Computed values

r²SCAN predicts that an indium substitutional on scandium in tetragonal scandium manganese sulfide (Sc2MnS4) [I41/amd] (1/8 substitution) (remark: not the ground state) has a substitution energy of 3.79 eV.
LDA gives a sulfur substitutional on oxygen (next to 2 Bi) in rhombohedral bismuth molybdenum oxide (Bi6MoO12) [R-3] (1/24 substitution) (remark: doubtful: it includes the strain energy of another functional's geometry) a substitution energy of 4.44 eV.
PET-OMat-S (machine-learned potential) gives an iron substitutional on nickel in monoclinic cobalt nickel boride (Co2NiB) [C2] (1/8 substitution) a substitution energy of -0.13 eV.
rVV10 gives a lutetium substitutional on scandium in monoclinic scandium indium telluride (ScInTe3) [Cc] (1/6 substitution) a substitution energy of -0.16 eV.
GGA-PBEsol predicts that a gold substitutional on nickel (site 3 of 3) in orthorhombic Co-Ni compound Co3Ni5 [Cmmm] (1/20 substitution) has a substitution energy of 0.81 eV.
N12 predicts that a sulfur substitutional on selenium (site 1 of 7) in monoclinic cadmium zinc selenide (Cd5Zn2Se7) [Cm] (1/21 substitution) (remark: doubtful: it includes the strain energy of another functional's geometry) has a substitution energy of -0.06 eV.
r²SCAN+SOC predicts that an aluminum substitutional on cadmium (site 5 of 5) in triclinic Cd5 Se3 Te4 Zn2 [P1] (1/10 substitution) (remark: doubtful: it includes the strain energy of another functional's geometry) has a substitution energy of 0.84 eV.
GGA-PBEsol predicts that an iodine substitutional on tellurium in tetragonal Ag2 Ge1 Te4 Zn1 [I-42m] (1/16 substitution) has a substitution energy of -0.12 eV.